MgPd₁₄Al in P4/mmm by DFT (r2SCAN) -> states at the Fermi level 1.11 per eV per atom
La₂Rh₄Sb₃Te in P4̄m2 by DFT (r2SCAN) -> states at the Fermi level 0.66 per eV per atom
CsAuCmTe3 in Cmcm by r2SCAN+rVV10 -> states at the Fermi level 0.48 per eV per atom
Sc₂GaBi in Cmcm by DFT (r2SCAN) -> states at the Fermi level 0.45 per eV per atom